## hydroxylated α-cristobalite SiO2(101) (4.9 OH/nm², single silanols), etch step (*O)3SiF + CF4(g) → (*O)2SiF2 + *OCF3 (CF4 breaking the Si-O back bond), 1.63 nm² supercell
r2SCAN+rVV10 results
remark: not checked against measurements
ΔE_ads prior to reaction (< 0 when bound): -0.24 eV
E(product) − E(separated reactants): 0.28 eV

## β-Si3N4(10-10) slab capped with 4.5 NH2/nm² and 4.5 NH/nm², etch step (*N)3Si(NH2) + HF(g) → (*N)3SiF + NH3(g) (HF replacing NH2, with a neighbouring group of the surface as the proton's relay), 1.32 nm² supercell
RPBE//r2SCAN+rVV10 results
remark: not checked against measurements
ΔE_ads prior to reaction (< 0 when bound): -0.51 eV
ΔE (separated reactants → separated products): -1.19 eV
adsorbed product complex energy with respect to the isolated reactants: -1.21 eV
desorption energy E_des of the volatile product: 0.01 eV

## 4H-SiC(0001) with bilayer-height steps and H termination away from the reaction site, reaction SiH2(g) → SiH2* (addition to dangling bonds; the Si atom bridges the two sites) at two neighbouring atoms of a step's edge (bare C and bare C), surface cell area 2.62 nm²
rev-vdW-DF2//r2SCAN+rVV10 results
remark: not checked against measurements; a structure isn't fully relaxed; one of the step's bonds has already formed
adsorption energy of the reactant before it reacts (negative values mean binding): -3.71 eV

## fluorinated monoclinic HfO2(-111) surface at a F coverage of 18.3 nm⁻², ligand transfer F* + Al(C2H5)3 → C2H5* + AlF(C2H5)2, which hands C2H5 to a top Hf atom (originally bonded to 5 F and 3 O), surface unit cell of 1.31 nm²
r2SCAN+rVV10 results
remark: not checked against measurements; the starting site has a lower form; the surface is metastable, as it has a lower form
ΔE_ads before reaction (negative if bound): -0.98 eV
ΔE_rxn (separated reactants → separated products): 0.15 eV
final-state energy before desorption, relative to the separated reactants: -1.48 eV
ΔE_des of the gaseous product: 1.63 eV

## hydroxylated monoclinic ZrO2(001), with 7.5 bridging OH per nm², reaction O-HfCl3* + H2O → O-HfCl2(OH)* + HCl (co-reactant's ligand exchange; following O-H* + HfCl4 → O-HfCl3* + HCl; the grafted Hf is bonded to two O and one OH of the surface), 1.07 nm² cell
RPBE//r2SCAN+rVV10 results
remark: not checked against measurements
adsorption energy of the reactant before it reacts (negative values mean binding): -0.49 eV

## otherwise H-covered Si0.5Ge0.5(001)-2×1, reaction Ge2H6(g) → GeH3* + GeH3* (dissociative adsorption) at the two atoms of one dimer (bare Si and bare Si), 2.46 nm² cell
RPBE//r2SCAN+rVV10 results
remark: not checked against measurements; one random arrangement of the alloy
adsorption energy of the reactant before it reacts (negative values mean binding): 0.24 eV
energy of the product relative to the separated reactants: -1.80 eV

## hydroxylated hexagonal La2O3(0001) at a coverage of 10.0 OH per nm², reaction O-H* + HfCl4 → O-HfCl3* + HCl (first ligand exchange), surface cell area 1.20 nm²
ωB97M-V//r2SCAN+rVV10 results
remark: not checked against measurements; other bonds change too
adsorption energy of the reactant before it reacts (negative values mean binding): -4.02 eV
ΔE_rxn from the separated reactants to the separated products: -2.28 eV
product-complex energy relative to the separated reactants (products adsorbed, not yet desorbed): -3.00 eV
energy of desorption of the gaseous product: 0.71 eV

## Si(100)-(2×1):F with one F per dimer atom, etch step F2(g) → F (on a further Si and a further Si) + F (on the site's own Si), with the surface's Si-Si parted (the first reaction of F2 near the Si-Si dimer bond of (*Si)2(*SiF)SiF; biaxially strained by +2%), 1.23 nm² supercell
r2SCAN+rVV10 results
remark: not checked against measurements
ΔE_ads prior to reaction (< 0 when bound): -0.15 eV
E(product) − E(separated reactants): -6.77 eV

## (100) face of MgO with no preadsorbed species, etch step *Mg + *OH + HCl(g) → *Mg-Cl + H2O(g) (HCl turning OH into H2O; once the site has reacted with 1 HCl), 1.41 nm² supercell
HSE06-D3(BJ)//r2SCAN+rVV10 results
remark: not checked against measurements
ΔE_ads prior to reaction (< 0 when bound): -0.78 eV
ΔE (separated reactants → separated products): 0.42 eV

## clean Si(001)-2×1, with one Sn atom just under the site, reaction AsH3(g) → AsH2* + H* (dissociative adsorption) at the two atoms of one dimer (bare Si and bare Si), 2.36 nm² cell
RPBE//r2SCAN+rVV10 results
remark: not checked against measurements; the adsorbed state is at another site
adsorption energy of the reactant before it reacts (negative values mean binding): -0.42 eV

## fluorinated α-Al2O3(0001), with 5.1 terminal F and 5.1 bridging F per nm², etch step *AlF2 + HF(g) → *AlF2-F + H (on 1 O) (HF splitting its H-F bond), 1.37 nm² supercell
RPBE//r2SCAN+rVV10 results
remark: not checked against measurements
ΔE_ads prior to reaction (< 0 when bound): -0.25 eV

## monolayer MoS2, with one top S in 16 missing, etch step SOCl2(g) → Cl (on 3 Mo) + SOCl (near the surface, with no covalent bond to it) (SOCl2 breaking its S-Cl bond), 1.40 nm² supercell
RPBE//r2SCAN+rVV10 results
remark: not checked against measurements
ΔE_ads prior to reaction (< 0 when bound): 0.24 eV

## TiN(111), with a full layer of O in the places of the next N, and H on one O in three, etch step *Ti + *OH + HF(g) → *Ti-F + H2O(g) (HF turning OH into H2O), surface unit cell of 0.93 nm²
rev-vdW-DF2//r2SCAN+rVV10 results
remark: not checked against measurements
ΔE_ads before reaction (negative if bound): -0.62 eV
ΔE_rxn (separated reactants → separated products): -0.08 eV
final-state energy before desorption, relative to the separated reactants: -0.67 eV
ΔE_des of the gaseous product: 0.60 eV

## β2(2×4) reconstruction of otherwise bare GaAs(001), reaction AsH3(g) + CH3* → AsH2* + CH4(g) (exchange with a surface group; the molecule's H atom bonds to the surface group's C atom, and the rest of the molecule stays on the surface) at a surface Ga atom at the trench's edge, H bonded to a neighbouring As, A = 2.55 nm² per cell
rev-vdW-DF2//r2SCAN+rVV10 results
remark: not checked against measurements
adsorption energy of the reactant before it reacts (negative values mean binding): -0.48 eV
ΔE_rxn from the separated reactants to the separated products: -0.32 eV
product-complex energy relative to the separated reactants (products adsorbed, not yet desorbed): -0.52 eV
energy of desorption of the gaseous product: 0.20 eV

## clean W(110), reaction N2H4 → NHNH2* + H* (dissociative adsorption), surface cell area 1.13 nm²
rev-vdW-DF2//r2SCAN+rVV10 results
remark: not checked against measurements
adsorption energy of the reactant before it reacts (negative values mean binding): -1.84 eV
energy of the product relative to the separated reactants: -3.14 eV

## Si(001)-(2×1) with spectator H adatoms and a single Ga atom buried directly below the reaction site, reaction Ge2H6(g) → GeH3* + GeH3* (dissociative adsorption) at the two atoms of one dimer (bare Si and bare Si), surface cell area 2.36 nm²
RPBE//r2SCAN+rVV10 results
remark: not checked against measurements
adsorption energy of the reactant before it reacts (negative values mean binding): 0.15 eV
reaction energy for the lowest-energy site found, from separated reactants to product: -1.27 eV

## AlN(10-10) fully covered by NH2 on the top Al sites and H on the top N sites, one per site, reaction N-H* + AlBr3 → N-AlBr2* + HBr (first ligand exchange), surface cell area 0.93 nm²
RPBE//r2SCAN+rVV10 results
remark: not checked against measurements
adsorption energy of the reactant before it reacts (negative values mean binding): -0.95 eV
ΔE_rxn from the separated reactants to the separated products: -0.29 eV
reaction energy at the most stable site found, from separated reactants to separated products: -0.39 eV
product-complex energy relative to the separated reactants (products adsorbed, not yet desorbed): -0.99 eV
energy of desorption of the gaseous product: 0.70 eV

## chlorine-passivated germanium (110) surface, reaction SiH4(g) + Cl* → H* + SiH3Cl(g) (exchange with a surface group; the two bonds swap partners) at a surface Ge atom, surface cell area 1.36 nm²
rev-vdW-DF2//r2SCAN+rVV10 results
remark: not checked against measurements; includes the strain of a crowded layer
adsorption energy of the reactant before it reacts (negative values mean binding): -0.27 eV
ΔE_rxn from the separated reactants to the separated products: -0.64 eV
product-complex energy relative to the separated reactants (products adsorbed, not yet desorbed): -0.89 eV
energy of desorption of the gaseous product: 0.25 eV

## GaN(0001) with OH (θ = 0.75) and H2O (θ = 0.25) coadsorbed on separate surface Ga atoms, etch step *Ga + *OH + HF(g) → *Ga-F + H2O(g) (HF turning OH into H2O), surface unit cell of 1.05 nm²
HSE06-D3(BJ)//r2SCAN+rVV10 results
remark: not checked against measurements; the polar slab has an unscreened field; the surface is metastable, as it has a lower form
ΔE_ads before reaction (negative if bound): -0.85 eV
ΔE_rxn (separated reactants → separated products): -0.25 eV
reaction energy from the separated reactants to the separated products, at the best site found: -0.32 eV
final-state energy before desorption, relative to the separated reactants: -0.61 eV
ΔE_des of the gaseous product: 0.36 eV

## HfF4(100) surface, ligand transfer F* + Al(CH3)3 → CH3* + AlF(CH3)2, which hands CH3 to a top Hf atom (originally bonded to 6 F), surface unit cell of 1.52 nm²
r2SCAN+rVV10 results
remark: not checked against measurements
ΔE_ads before reaction (negative if bound): -1.51 eV
ΔE_rxn (separated reactants → separated products): 0.18 eV
final-state energy before desorption, relative to the separated reactants: -1.78 eV
ΔE_des of the gaseous product: 1.96 eV

## hydroxylated rutile SnO2(110) with 4.7 on-top OH and 4.7 bridging OH per square nanometre, reaction O-Sn(NMe2)3* + H2O → O-Sn(NMe2)2(OH)* + HNMe2 (co-reactant's ligand exchange; following O-H* + Sn(NMe2)4 → O-Sn(NMe2)3* + HNMe2; the grafted Sn is bonded to one O and one OH of the surface), surface cell area 1.29 nm²
rev-vdW-DF2//r2SCAN+rVV10 results
remark: not checked against measurements; sensitive to the slab's thickness
adsorption energy of the reactant before it reacts (negative values mean binding): -0.76 eV
reaction energy at the most stable site found, from separated reactants to separated products: -0.43 eV
product-complex energy relative to the separated reactants (products adsorbed, not yet desorbed): -0.28 eV

## (100)-oriented NiO with a clean surface, etch step CF4(g) → CF3 (on 1 Ni and 1 O) + F (on 1 Ni) (CF4 breaking its C-F bond), surface unit cell of 1.38 nm²
rev-vdW-DF2//r2SCAN+rVV10 results
remark: not checked against measurements; no Hubbard U
ΔE_ads before reaction (negative if bound): -0.17 eV
E(product) − E(separated reactants): -0.21 eV

## Cl-covered Si0.75Ge0.25(001)-(2×1) under −1.0% epitaxial strain, commensurate with Si, reaction H(g) + Cl* → HCl(g) (abstraction by a radical) at a surface Si atom, surface cell area 2.36 nm²
HSE06-D3(BJ)//r2SCAN+rVV10 results
remark: not checked against measurements; one random arrangement of the alloy
adsorption energy of the reactant before it reacts (negative values mean binding): -0.02 eV
ΔE_rxn from the separated reactants to the separated products: -0.32 eV
product-complex energy relative to the separated reactants (products adsorbed, not yet desorbed): -0.62 eV
energy of desorption of the gaseous product: 0.30 eV

## clean Ag(111), reaction MoO2Cl2 → MoO2Cl* + Cl* (dissociative adsorption), surface cell area 1.15 nm²
RPBE//r2SCAN+rVV10 results
remark: not checked against measurements
adsorption energy of the reactant before it reacts (negative values mean binding): 0.71 eV
energy of the product relative to the separated reactants: 0.71 eV

## H-covered InP(001)-2×2, reaction In(CH3)3(g) + H* → In(CH3)2* + CH4(g) (exchange with a surface group; the molecule's C atom bonds to the surface group's H atom, and the rest of the molecule stays on the surface) at a surface P atom, 1.39 nm² periodic cell with one H atom on every dimer
ωB97M-V//r2SCAN+rVV10 results
remark: not checked against measurements
adsorption energy of the reactant before it reacts (negative values mean binding): -1.03 eV
ΔE_rxn from the separated reactants to the separated products: -1.59 eV
product-complex energy relative to the separated reactants (products adsorbed, not yet desorbed): -1.20 eV